DFT results

crystal  system  functional  remark  result
Si dangling bond (backed by three O) near the interface of SiO2 on Si(001) under 1.5% biaxial tension  3.6 Å into the amorphous SiO2 from interface 2, total charge 0, reaction: Si• + H2 → Si-H + H  RPBE  one path at one site in one model; the same calculation in HSE06 missed its lab check  forward barrier height 0.55 eV; reverse energy barrier 0.00 eV; ΔE = E_final − E_initial 0.55 eV
Si dangling bond backed by two C and one N near the nitrided SiO2/4H-SiC(11-20) interface  0.6 Å into the 4H-SiC from interface 1, total charge 0, reaction: Si• + HF → Si-F + H  RPBE  one path at one site in one model; not checked against measurements  forward barrier height 0.67 eV
intact Zn–O bond near the amorphous SiO2/amorphous InGaZnO4 interface  0.6 Å into the amorphous SiO2 from interface 1, total charge 0, reaction: Zn-O + HF → Zn-F + H-O  RPBE  one path at one site in one model; no saddle lies above both ends; not checked against measurements  forward barrier height 1.58 eV; reverse energy barrier 0.00 eV